optB88-vdW//rev-vdW-DF2 predicts that the reaction MoCl4* + SiCl3* → MoCl3* + SiCl4* on Si-terminated hexagonal MoSi2(10-11) (remark: this method puts whole depositions too far uphill; the surface itself rearranges) has a reaction energy with each species adsorbed separately of -0.31 eV.
harmonic transition-state theory on r2SCAN+rVV10//rev-vdW-DF2 predicts that the reaction WCl* → W* + Cl* on W(110) (remark: the same calculation in rev-vdW-DF2 missed its lab check on barriers) has a decadic logarithm of the forward rate coefficient in s⁻¹ at 200 °C of 6.6, a decadic logarithm of the forward rate coefficient in s⁻¹ at 300 °C of 7.6, a decadic logarithm of the forward rate coefficient in s⁻¹ at 400 °C of 8.3 and a lg(k_rev/s⁻¹) at 300 °C, site-normalised, unit coverages of 7.9.
rev-vdW-DF2//r2SCAN+rVV10 gives the reaction MoCl5 → MoCl4* + Cl* at a full inhibitor layer of aniline (bound by aniline + OH* → C6H6N* + H2O; 3.9 per nm²), less one molecule per cell, on amorphous Ta2O5 with 4.7 OH/nm² (1.27 nm² cell) (remark: not checked against measurements; an unconfirmed saddle; one patch of a glass that a learned potential made; the adsorbed precursor is ionized, so this holds only at about one per cell; the slab has a lower form) an activation barrier relative to the adsorbed state of 0.74 eV.
harmonic transition-state theory on r2SCAN+rVV10//rev-vdW-DF2 gives the reaction iPr-amd* → CH3CH(CH2)NC(CH3)NCH(CH3)CH3* + H* on Al-terminated θ-CuAl2(001) (iPr-amd: N,N'-diisopropylacetamidinate) (remark: the same calculation in rev-vdW-DF2 missed its lab check on barriers) a decadic logarithm of the forward rate coefficient in s⁻¹ at 200 °C of -0.8, a decadic logarithm of the forward rate coefficient in s⁻¹ at 300 °C of 1.5, a decadic logarithm of the forward rate coefficient in s⁻¹ at 400 °C of 3.1 and a lg(k_rev/s⁻¹) at 300 °C, site-normalised, unit coverages of 3.4.
LAK on r2SCAN geometries predicts that an O atom (bonded to 3 In and 1 Ga; 2.56 Å from the defect) at interstitial H (charge -1; as H on metal; nearest metals In at 1.8 Å, In at 1.8 Å, Ga at 2.7 Å, Ga at 3.1 Å and In at 3.2 Å) in amorphous form of InGaZnO4 (remark: such values missed their lab check; a learned potential made the glass; usually not the lowest form at this charge; the sign means little, as η is near 1) has a ¹⁷O NMR quadrupolar coupling parameter C_Q of 2.51 MHz.
HSE06 on r2SCAN geometries gives an O vacancy (charge +1; the missing O was bonded to 3 In and 2 Zn; nearest metals In at 2.4 Å, Zn at 2.4 Å, In at 2.5 Å, Zn at 2.5 Å and In at 2.6 Å) in amorphous 4:1:1 indium-gallium-zinc oxide (remark: not checked against measurements; a learned potential made the glass; it may ionize in a larger cell; this form is never the stable one in HSE06) a standard deviation of the full EPR spectrum due to In, Ga and H hyperfine splittings of 409.3 mT, a root-mean-square width of the entire electron spin resonance spectrum arising from indium, gallium and hydrogen hyperfine interactions (neglecting the nucleus that broadens it most) of 30.6 mT and a normalized participation ratio of the spin density (~170-atom cell) of 0.040.
r2SCAN ΔSCF on r2SCAN+rVV10 geometries predicts that a C atom (in C5H9N2, which has no bond to the surface; bonded to H and 2 N) of reacted 1,3-dimethylimidazol-2-ylidene (turned into C5H9N2 (with H from the slab, with no bond to the surface)) on TiN(111), with a full layer of O in the places of the next N, and H on one O in three (coverage 1.08 per nm²) (remark: not checked against measurements; an idealized termination; other products may be lower) has an initial-state part of the C 1s shift (relative to C bonded to 2 N in gaseous IMe, after adding the adsorbate-free surface's work function) of 3.86 eV.
r2SCAN+rVV10 predicts that an isolated slab with 8 metal-atom layers built from bulk ferroelectric Pca21 ZrO2 in the (111) orientation (polar axis c, with 4 H2O taken up on each face per 46 Å² cell) (remark: not checked against measurements; some molecules are loosely bound and turn easily; sensitive to the arrangement of H) has a vacuum level of the positively polarized surface relative to the negatively polarized surface of -4.23 eV and a change in ionization potential relative to the bare film (from the bulk VBM, averaged over both surfaces) of -0.69 eV.
r2SCAN+rVV10 on rev-vdW-DF2 geometries predicts that an ordered monolayer of the alcohol C18H38O (R-OH → RO* + H*, R = octadecyl, H* on a surface anion) on bare monoclinic HfO2(-111) (remark: this kind of calculation missed its lab check; at one density or more, protons moved, so the layer isn't quite the equation's product) has a coverage Γ with the lowest energy per adsorbed molecule (2.29 or 4.58) of 2.29 molecules/nm².
HSE06-D3(BJ)//r2SCAN+rVV10 gives the reaction Ga(CH3)2* → GaCH3* + CH3* (decomposition of an adsorbed fragment; the group's CH3 moves to a surface Si atom that is three or more bonds from its site, and its Ga atom bonds to a surface Si atom that is two bonds from its site) at the two atoms of one dimer (Si-Ga(CH3)2 and Si-CH3) on otherwise clean Si(001)-2×1 (2.36 nm² cell) (remark: r2SCAN+rVV10 missed its lab check on barriers; a state with two lone dangling bonds may have a lower, spin-polarized form) a forward activation energy of 0.28 eV and a reverse activation barrier E_a(rev) of 1.42 eV.
ωB97X-D3(BJ) gives gaseous Ir(CH3)(CO)3 a dipole moment μ of 0.14 D.
r2SCAN meta-GGA predicts that the point defect Au_Zr in triclinic ordered Hf0.5Zr0.5O2 (No. 2) (an ordered alloy) has a gold Bader net charge at a total defect charge of +1 of 1.70 e, a gold Bader net charge at a total defect charge of -1 of 1.23 e, a gold Bader net charge at a total defect charge of -2 of 0.92 e and a gold Bader net charge at a total defect charge of -3 of 0.49 e.
PBEsol on HSE06 geometries gives the Vac_Ge–Vac_Ge complex in Ge (at the measured lattice, charge -1, spin 1/2, about Cs symmetry, nucleus: Ge with 3 Ge at 2.48 to 2.50 Å, with the most spin, mean of 2 alike) (remark: this charge is never the stable one; another electronic state than HSE06's; may be spin-contaminated) a Voronoi spin population of the atom of 0.103 electrons.
harmonic transition-state theory on rev-vdW-DF2 predicts that CH3CH2OH(a) → CH2CH2OH(a) + H(a) on the Cu(111) facet (remark: this method missed its lab check on barriers) has a decadic logarithm of the forward rate coefficient in s⁻¹ at 200 °C of -2.1, a decadic logarithm of the forward rate coefficient in s⁻¹ at 300 °C of 0.3, a decadic logarithm of the forward rate coefficient in s⁻¹ at 400 °C of 2.0, a lg(k_rev/s⁻¹) at 300 °C, site-normalised, unit coverages of 7.2 and a log₁₀ of the surface reaction probability per collision from the gas phase at 300 °C of -11.7.
r2SCAN+rVV10 gives the reaction Si3H8(g) → Si2H5* + SiH3* (dissociative adsorption; Si2H5 goes to the Si atom and SiH3 to the Ge atom) at neighbouring atoms of two dimers in one row (bare Si and bare Ge) on otherwise H-covered Si(001)-2×1 (2.36 nm² cell) a ZPE shift of the forward reaction barrier, from the adsorbed state of 0.01 eV, a ZPE(TS) − ZPE(separated reactants) of 0.02 eV, a zero-point correction to E_ads before reaction of 0.02 eV and a difference in zero-point energy between the product and the separated reactants (product minus reactants) of 0.06 eV.
RPBE//rev-vdW-DF2 predicts that AlF3(ads) on Al3Ti(110) with Al termination (remark: the same calculation in rev-vdW-DF2 missed its lab check) has an adsorption energy (negative values indicate binding) of -1.58 eV and a formation energy E_f with respect to solid aluminum and gaseous HF and H2 of -5.09 eV.